DFT results

Calculations on the (11-20) surface plane of rhombohedral ordered InP0.5Sb0.5 in R-3m (8.0 Å thick film) with DFT (PBE) yield a DOS within ~0.2 eV of E_F of 0.392 states/eV per atom.